Calculations on interstitial H near the HfO2–InAs(001) interface (In-terminated InAs) (6.2 Å into the InAs from interface 1, the upper cation-terminated (001) face of InAs against HfO2, bonded to 1 As at charge +1, bonded to 1 In at charge -1) with TASK (remark: one site in one model; shallow levels aren't counted) yield a stable charge across the gap of InAs of 1 e.